First-principles data

- theta-alumina, Sb interstitial migration, path: the lowest for long-range travel along one line, charge -1: DFT-r2SCAN (remark: not checked against measurements) lowest eigenvalue of the saddle-point elastic dipole tensor relative to the orientation-averaged ground state (positive for lattice expansion) -4.1 eV, second-largest eigenvalue of the migration dipole tensor P_sad − ⟨P_gs⟩, ground state averaged over its orientations, positive sign for dilation 4.1 eV, maximum eigenvalue of the elastic dipole difference P_saddle − ⟨P_gs⟩, with ⟨ ⟩ the average over orientations (positive = expansive) 13.7 eV